r2SCAN predicts that Co4NiCu in P-6 has a lattice constant a of 4.293 Å and a lattice constant c of 4.057 Å.
r2SCAN+D3(BJ) predicts that a bismuth-on-sulfur substitution (site 1 of 5) in monoclinic TiSn3S5Se3 in Pm, No. 6 (x_Bi = 20%) has a lattice constant a of 6.518 Å, a lattice constant b of 3.726 Å, a lattice constant c of 12.64 Å, a mean distance from the doped site to its 3 nearest neighbours of 2.808 Å and a change in volume per atom of 9.155 %.